First-principles data

When Ra$_2$AmNbO$_6$ (space group No. 225) is calculated with r2SCAN, the electron effective mass is 3.40 electron masses. When MgRuF$_6$ (space group No. 148) is calculated with r2SCAN, the electron effective mass is 41.00 electron masses. We ran r2SCAN+rVV10 on KBaCuBr$_4$ (space group No. 11) and found that its electron effective mass is 0.38 electron masses. When BaCoNbO$_5$ (space group No. 15) is calculated with r2SCAN+U, the electron effective mass is 16.00 electron masses. We ran r2SCAN+rVV10 on CsAgPu2S4 (space group Cmcm) and found that its electron effective mass is 6.50 electron masses. When Tb$_2$TeSe$_2$ (space group No. 71) is calculated with r2SCAN+rVV10, the electron effective mass is 0.39 electron masses. We ran r2SCAN on Cd$_5$(BO$_3$)$_3$F (space group No. 8) and found that its electron effective mass is 0.39 electron masses. When BaYAlS$_4$ (space group No. 11) is calculated with r2SCAN+rVV10, the electron effective mass is 0.67 electron masses.